formula & functional & remark & thermochemical threshold at 0 K [eV] \\
\hline
the gas-phase dissociative ionization e⁻ + YEt2(NH2) → YEt(NH2)⁺ (rearranged) + C2H5 + 2 e⁻ & r2SCAN-D4//ωB97X-D3(BJ) & not checked against measurements & 7.71 \\